Simulation summary

Task: estimate the r²SCAN result for Pb on Re's site at the I2 stacking fault on (0001) in Re (P63/mmc) (remark: not checked against measurements; the reference site may not be converged).
Answer: segregation energy (on the site nearest the fault plane, negative if bound) -0.123 eV

Q: What does rev-vdW-DF2 give for B adlayer on the Ru(10-15) surface (in-plane cell area 1.35 nm²)?
A: The mean formation energy per adsorbate (0.7 per nm², against BH3(g) and H2(g)) is -1.88 eV and the mean formation energy per adsorbate (3.0 per nm², against BH3(g) and H2(g)) is -1.70 eV.